Computed values

[HSE06 ΔSCF on r2SCAN+rVV10 geometries] hydroxylated monoclinic HfO2(-111), with 2.3 terminal OH and 2.3 bridging OH per nm², O atom (bonded to C, and to Hf of the surface) of intact adsorbed RuCpEt(CO)2, coverage 0.76 per nm² (remark: not checked against measurements): core-level O 1s binding-energy shift (relative to O bonded to C in gaseous RuCpEt(CO)2) = -0.10 eV
[r2SCAN+rVV10//rev-vdW-DF2] RuH(PF₃)₂(ads) on RuAl(110) with Al/Ru termination (remark: the same calculation in rev-vdW-DF2 missed its lab check; some starts fell apart, so it may be short-lived; the slab's lower magnetic state isn't used): formation energy (against Ru(s), HF(g), PH3(g) and H2(g)) = -5.81 eV
[r2SCAN+rVV10] 4H-SiC(0001) surface with every top-layer Si capped by one H, after 6.1 H per nm² are exchanged for Cl, 0.98 nm^2 surface supercell (remark: from a provisional projection; on the hexagonally stacked one of this polytype's two terraces): mean ICOHP of the intact back bonds to C before the modification (surface Si bonded to 1 Cl of the added atoms) = -7.02 eV, mean ICOHP of the intact back bonds to C after the modification (surface Si bonded to 1 Cl of the added atoms) = -7.14 eV
[r2SCAN with HSE06 band edges] Ga3AlP4 [P-43m], Ge on Al's site, an ordered alloy (remark: this method missed its lab check): highest stable charge = 1 e, lowest stable charge = 0.00 e
[r2SCAN] amorphous oxide with a metal composition of In:Ga:Zn = 5:1:6, O atom (bonded to 2 In, 1 Ga and 1 Zn at 1.88 to 2.39 Å), quenched sample no. 5, free of defects (remark: such values missed their lab check; a learned potential made the glass; the sign means little, as η is near 1): quadrupole coupling C_Q of ¹⁷O = 1.88 MHz, field-gradient asymmetry η = 0.94
[r2SCAN+rVV10] β-Si₃N₄(0001) bearing 6.0 NH₂ groups and 6.0 NH groups per nm², reaction N-H* + Co(iPr-amd)2 → N-Co(iPr-amd)* + HiPr-amd (first ligand exchange; iPr-amd = N,N'-diisopropylacetamidinato), periodic surface cell, 1.50 nm² (remark: this method missed its lab check on barriers; a higher saddle may lie on the way; a structure isn't fully relaxed): transition-state energy (relative to the separated reactants) = -0.45 eV
[r2SCAN molecular dynamics] bare α-Al₂O₃(0001), one impact of a neutral 50 eV Ar atom, incident along the normal, aimed at a point 0.1 Å from the highest Al atom, on a line that passes 0.10 Å from Al at the top and 1.61 Å from O 0.1 Å below the top, slab at 0 K (remark: one trajectory, not a mean): kinetic energy of the atoms that stay (at the run's end, after 188 fs) = 9.33 eV, gain in potential energy (at the run's end, after 188 fs) = 9.92 eV, energy carried off by the damping that stands for the surrounding solid (at the run's end, after 188 fs) = 28.40 eV
[HSE06] a Si dangling bond (backed by three N) with added NH2 near the interface of Si3N4 on the polar faces of GaN, 1.0 Å into the amorphous Si3N4 from interface 2, the N face, (000-1), of GaN against Si3N4 (remark: one site in one model): net spin moment (charge state +1) = 1 μB, largest Hirshfeld spin of one atom, on N (charge state +1) = 0.75 μB